First-principles data

We ran PBEsol+DMFT on VSn3S5Se3 (Cm) and found that its maximum PM-phase persistent d-shell moment is 1.147 μ_B, its maximum equal-time d-shell moment is 1.966 μ_B and its quasiparticle mass enhancement is 1.845.